Computed values

- orthorhombic MnO (Cmc21), -3% biaxial strain in the (001) plane, other dimensions held: PBEsol+DMFT maximum dynamically screened moment of a d shell in the paramagnetic state 4.791 μB, max. instantaneous d moment 4.812 μB
- rhombohedral ScFeB2O6 (R-3): PBEsol (remark: not the ground state) atomic volume 9.4 Å3/atom